reaction SnCl₂I(g) + e⁻ → SnClI⁻(g) + Cl(g) / CCSD(T)//ωB97X-D3(BJ) (remark: not checked against measurements) / 0 K thermochemical limit for the reaction 0.17 eV